GGA-PBEsol predicts that hexagonal Sc3Pd2PtSn3 (P-6) (remark: doubtful: the cell and its end members may not have kept one structure) has an alloy formation enthalpy from the P-62m parent compounds ScPtSn and ScPdSn of -5.480 meV atom⁻¹.